Computed values

Formula	Case	Method	Remark	Result
amorphous In-Ga-Zn-O (In:Ga:Zn = 4:2:3)	O atom (bonded to 2 In and 2 Zn at 1.98 to 2.13 Å), pristine structure from quench run 4	HSE06 on r2SCAN geometries	such values missed their lab check; a learned potential made the glass	quadrupole coupling C_Q of ¹⁷O 3.29 MHz
amorphous oxide of In and Ga in the atomic ratio 1:2	O atom (bonded to 2 In and 1 Ga; 3.89 Å from the defect) at an O vacancy (charge +2; the missing O was bonded to 2 In and 1 Ga; nearest metals Ga at 2.1 Å, In at 2.4 Å, In at 2.7 Å, Ga at 3.0 Å and Ga at 3.4 Å)	HSE06 on r2SCAN geometries	such values missed their lab check; a learned potential made the glass	quadrupole coupling C_Q of ¹⁷O -5.23 MHz
amorphous In-Ga-Zn-O (In:Ga:Zn = 3:2:1)	O atom (bonded to 2 In and 1 Ga; 3.32 Å from the defect) at an O vacancy holding one H (charge -1; as H on metal; the missing O was bonded to 3 In and 1 Ga; nearest metals Ga at 2.0 Å, In at 2.3 Å, In at 2.3 Å, In at 2.8 Å and Zn at 3.5 Å)	r2SCAN	such values missed their lab check; a learned potential made the glass; it may ionize in a larger cell; metals trap two of the electrons, and in HSE06 such forms are almost never as stable as charge +1; includes a lasting rearrangement of the glass	quadrupole coupling C_Q of ¹⁷O 5.75 MHz; field-gradient asymmetry η 0.35
reduced-density amorphous InGaZnO₄ (ρ = 4.75 g cm⁻³)	O atom (bonded to 1 In, 1 Ga and 2 Zn; 3.32 Å from the defect) at an O vacancy (charge +2; the missing O was bonded to 2 In and 1 Zn; nearest metals In at 2.2 Å, Zn at 2.3 Å, In at 2.4 Å, Ga at 3.2 Å and In at 3.5 Å)	r2SCAN	such values missed their lab check; a learned potential made the glass; includes a lasting rearrangement of the glass	quadrupole coupling C_Q of ¹⁷O 3.28 MHz; field-gradient asymmetry η 0.25